DFT results

GeTiSe$_3$ (R$\bar{3}$, #148) | SevenNet-0 (machine-learned potential) (remark: doubtful: it includes the strain energy of another functional's geometry) | formation energy per atom: -0.7 eV atom⁻¹
Y$_2$SSe$_2$ (Immm, #71), (010) face, slab thickness = 8.4 Å | mBEEF | ionisation energy: 5.8 eV
RbCl$_2$F (Cm, #8), (010) face, slab thickness = 4.6 Å | DFT (r2SCAN) | nearest-neighbor distance averaged over all atoms: 2.212 Å | height difference between the highest and lowest nuclei in the film: 3.705 Å | minimum interatomic distance: 2.020 Å
TiPd2Sn, (100) film, about 8 Å thick ({110} on the underlying tetragonal axes) | DFT (r2SCAN) | density of states N(E) averaged over approximately E$_F$ ± 0.2 eV: 0.989 states/eV per atom